Calculated properties

| crystal | space group | system | method | remark | result |
|---|---|---|---|---|---|
| Ba3SiO5 | I4/mcm | Cu substituting for Si, 1 in 4 | PBE0 | - | calculated largest energy gap near the Fermi level 3.594 eV; calculated ε(lowest unoccupied) − ε(highest occupied) 1.691 eV; total spin magnetic moment of the cell 3 Bohr magnetons; maximum local spin moment 1.051 Bohr magnetons |
| distrontium silicide | Pnma | (110) surface plane, 8.6 Å film | PBEsol | - | average distance from each atom to its closest neighbor 3.077 angstrom; separation of the film's two opposite outermost atomic planes 7.334 angstrom; smallest interatomic separation 3.011 angstrom |
| Al₂CrMn | P4mm | (110) surface plane, 8.2 Å film | vdW-DF2 | - | electronic DOS in a window of about ±0.2 eV centered on the Fermi energy 0.542 states/eV per atom |
| Fe₄Pd₃Pt | Cmmm | neutral Pt vacancy, 32-atom cell | r2SCAN | - | electronic DOS in a window of about ±0.4 eV centered on the Fermi energy 0.646 states/eV per atom; spin polarization near the Fermi level -59.58 %; total spin magnetic moment of the cell 55.18 Bohr magnetons; maximum local spin moment 3.197 Bohr magnetons |
| TiNbSi4 | C2/m | - | r2SCAN | - | formation energy -0.47 eV atom⁻¹ |
| KGeVCl6 | P312 | (11-20) surface, 13.0 Å film | LDA | - | magnetic moment 0.22 μB per atom |
| La₂NiPt₃Si₄ | P4̄m2 | neutral Pt-on-La antisite, 30-atom cell, from the pure elements | PBEsol | - | ΔE_f 3.79 eV |
| Ge₂NiPdPt₂ | P3m1 | (112̄0) surface plane, 4.0 Å film | HISS | doubtful: it includes the strain energy of another functional's geometry | surface energy γ 1.60 J m-2 |
| FrLuS₂ | P6₃/mmc | - | PBEsol | - | incompressibility 48 GPa |
| Mn2Te3 | P63/mcm | (10-11) surface, 4.0 Å film | HSE06 | - | magnetic moment 1.60 μB per atom |
| N₅Ta₄V | P6̄m2 | neutral interstitial B, 40-atom cell | HSE06 | - | electronic DOS in a window of about ±0.4 eV centered on the Fermi energy 0.128 states/eV per atom |
| N₂TaW | Cmc2₁ | (110) surface plane, 4.1 Å film | r2SCAN | - | electronic DOS in a window of about ±0.2 eV centered on the Fermi energy 0.522 states/eV per atom |